{"formula": "PdAu2Sn4", "sg": "C2/m", "case": "(110) surface, 11.7 Å film", "xc": "r2SCAN+SOC", "calculated VBM–CBM gap [eV]": 0.00}
{"formula": "monoclinic Au2Pd3Cr", "sg": "No. 10", "case": "Ti substitutional on Cr, 1 in 4", "xc": "r2SCAN meta-GGA", "remark": "doubtful: it includes the strain energy of another functional's geometry", "substitutional energy [eV]": -1.99}
{"formula": "cubic Cu3PS4", "sg": "No. 215", "case": "neutral P antisite on the Cu site, 32-atom cell, from the pure elements", "xc": "HSE06 hybrid DFT", "remark": "doubtful: it includes the strain energy of another functional's geometry", "defect formation enthalpy ΔHf [eV]": 2.46}
{"formula": "monoclinic Zn6MgO7", "sg": "No. 8", "case": "neutral Zn vacancy (site 4 of 6), 28-atom cell", "xc": "DD-r2SCANH", "calculated largest energy gap near the Fermi level [eV]": 1.371, "calculated highest occupied to lowest unoccupied eigenvalue gap [eV]": 1.211, "total spin moment per cell [μ_B]": 2, "largest local spin magnetic moment μ_spin [μ_B]": 0.711}
{"formula": "rhombohedral InScTe2", "sg": "No. 160", "case": "Sb substitutional on Te (site 1 of 2), 1 in 14", "xc": "SG4", "remark": "doubtful: it includes the strain energy of another functional's geometry", "substitutional energy [eV]": 1.02}
{"formula": "trigonal SnInYBr6", "sg": "No. 149", "xc": "r2SCAN meta-GGA", "E_form [eV/atom]": -1.52}
{"formula": "hexagonal Mg3BN3", "sg": "No. 194", "case": "Se substitutional on N (5-fold site), 1 in 24", "xc": "DFT-LDA", "remark": "doubtful: it includes the strain energy of another functional's geometry", "substitutional energy [eV]": 2.09}
{"formula": "tetragonal InLa2Ge2", "sg": "No. 127", "case": "Zr substitutional on La, 25% Zr", "xc": "optB86b-vdW", "average DOS within approximately ±0.4 eV of the Fermi level [states/eV per atom]": 0.452}
{"formula": "monoclinic Au6Zr2Sc", "sg": "No. 12", "xc": "DFT (PBEsol)", "average DOS within approximately ±0.2 eV of the Fermi level [states/eV per atom]": 0.411}
{"formula": "tetragonal Rh2YAs2", "sg": "No. 129", "case": "(100)-oriented surface, 4.2 Å film", "xc": "r2SCAN meta-GGA", "specific surface energy [J/m2]": 1.06}
{"formula": "hexagonal PtCaP", "sg": "No. 194", "xc": "DFT (PBEsol)", "E_form [eV/atom]": -1.15}
{"formula": "tetragonal RhRuSrSi2", "sg": "No. 119", "case": "(100)-oriented surface, 6.2 Å film", "xc": "DFT (PBEsol)", "specific surface energy [J/m2]": 1.87}
{"formula": "tetragonal RhFe4Ti5", "sg": "No. 123", "case": "(110)-oriented surface, 6.2 Å film", "xc": "r2SCAN meta-GGA", "remark": "doubtful", "workfunction [eV]": 4.43}
{"formula": "wolframite-type TaGaO4", "case": "(001)-oriented surface, 5.0 Å film", "xc": "HSE06 hybrid DFT", "avg. NN distance rNN [Å]": 1.853, "film thickness t from the outermost nuclear positions [Å]": 4.069, "min. internuclear distance [Å]": 1.811}
{"formula": "orthorhombic GaBa2Si3", "sg": "No. 69", "case": "neutral Ga interstitial, 24-atom cell, from the pure elements", "xc": "OFR2", "remark": "doubtful: it includes the strain energy of another functional's geometry", "defect formation enthalpy ΔHf [eV]": 3.36}
{"formula": "monoclinic Ga2Ag2S3Te", "sg": "No. 5", "case": "P substitutional on S (site 1 of 2), 1 in 12", "xc": "DD-r2SCANH", "remark": "doubtful", "total spin moment per cell [μ_B]": 1}
{"formula": "tetragonal La5Ca", "sg": "No. 123", "case": "(110)-oriented surface, 10.3 Å film", "xc": "HSEsol", "average DOS within approximately ±0.2 eV of the Fermi level [states/eV per atom]": 1.277}
{"formula": "CeCu2Si2", "case": "(100) film, about 8 Å thick, with Nd for the outermost Ce", "xc": "DFT (PBEsol)", "workfunction [eV]": 3.90}
{"formula": "rhombohedral In26TlPd18", "sg": "No. 160", "xc": "HSE06 hybrid DFT", "average DOS within approximately ±0.4 eV of the Fermi level [states/eV per atom]": 0.225}
{"formula": "tetragonal Ni6Fe6Co3Mn", "sg": "No. 107", "xc": "DFT (PBEsol)", "magnetic moment per atom [μ_B/atom]": 1.47}
{"formula": "tetragonal Al3Pt2Ru2Ti", "sg": "No. 99", "case": "(110)-oriented surface, 10.9 Å film", "xc": "SOGGA", "calculated VBM–CBM gap [eV]": 0.00}
{"formula": "orthorhombic Pd2LuSi", "sg": "No. 62", "xc": "HSE06 hybrid DFT", "average DOS within approximately ±0.4 eV of the Fermi level [states/eV per atom]": 0.277}
{"formula": "CuAsSe2", "sg": "Pna21", "xc": "HISS", "calculated minimum direct band gap [eV]": 0.935}
{"formula": "monoclinic Al2GaP2As", "sg": "No. 8", "case": "neutral P vacancy (next to 2 Al and 2 Ga), 36-atom cell, from the pure elements", "xc": "SevenNet-l3i5 (machine-learned potential)", "defect formation enthalpy ΔHf [eV]": 3.38}